At the r2SCAN level, Ti13In3 [Amm2] (remark: the magnetic order is undecided) shows a largest atomic magnetic moment of 1.12 Bohr magnetons, a magnetic polarization J of 0.06 T and a magnitude of the spin polarization at the Fermi level of 9 %.

At the r2SCAN level, tetragonal Zn₂V(103) [#139] shows an E_surf of 1.60 J/m2.

At the r2SCAN level, cubic Rh₂HfGd(331) [#225] shows an E_surf of 1.36 J/m2.

At the r2SCAN level, tetragonal NiScBN [#129] shows an E_form of -1.22 eV atom⁻¹.